Compound	Symmetry	Method	Result
KCaAsO4·8H2O	Amm2	r2SCAN+rVV10	number of electrons in occupied 4p states per As atom 1.2; occupied As 4p band center relative to the valence band maximum -3.60 eV; number of electrons in occupied 2p states per O atom 5.0; occupied O 2p band center relative to the valence band maximum -2.54 eV
Al8BC5	R-3m	r²SCAN	absorption cross section per unit volume of a small sphere in water from 400 to 700 nm 2.3 μm²/μm³; absorption cross section per unit volume of a small sphere in water from 700 to 1350 nm 17 μm²/μm³
Bi2ZrS5 (bismuth zirconium sulfide)	Cmcm	r2SCAN+rVV10	energy separation ΔE to the next valence band 0.34 eV
ScNiPdAl intermetallic	F-43m	r²SCAN	elastic modulus c11 192 GPa; elastic modulus c12 118 GPa; elastic modulus c44 63.4 GPa
Sc3ZrNi	C2/m	r²SCAN	number of electrons in occupied 3d states per Sc atom 1.9; occupied Sc 3d band center relative to the Fermi level -1.38 eV; number of electrons in occupied 4d states per Zr atom 3.3; occupied Zr 4d band center relative to the Fermi level -1.05 eV; number of electrons in occupied 3d states per Ni atom 8.9; occupied Ni 3d band center relative to the Fermi level -2.16 eV
FeNi14Zn intermetallic	Amm2	r²SCAN	Drude plasma energy ħΩ_p 5.41 eV; vF,rms 3.41 ×10⁵ m/s; product of electrical resistivity ρ and carrier mean free path λ 8.58 ×10⁻¹⁶ Ω m²; lowest plasma frequency ωp 4.98 eV; maximum Drude plasma frequency 5.70 eV; electrical resistivity times electron mean free path (ρ·λ) for transport along the best axis 6.98 ×10⁻¹⁶ Ω m²
Tl3PuS3 (thallium plutonium sulfide)	P2_1/m	r2SCAN+rVV10	atomic volume 29.2 Å3/atom
TaCoIr2	P4/mmm	r²SCAN	bulk modulus 279 GPa